DFT results

With DFT (r2SCAN), we obtain for Cl trapped at a vacancy of Ta in Ta2AlC (space group P63/mmc) (Cl next to 3 Al and 1 Ta) a Cl vibrational energy ħω (lowest of three modes, frozen host lattice) of 23 meV, an intermediate ħω of the three localized Cl modes in a rigid host lattice of 31 meV and a ħω_max of the three Cl modes (fixed host) of 31 meV.
Calculations on interstitial Cl in Fe (space group Im-3m) (ferromagnetic, most stable site, Cl next to 6 Fe) with RPBE yield a Cl vibrational energy ħω (lowest of three modes, frozen host lattice) of 36 meV, an intermediate ħω of the three localized Cl modes in a rigid host lattice of 36 meV and a ħω_max of the three Cl modes (fixed host) of 62 meV.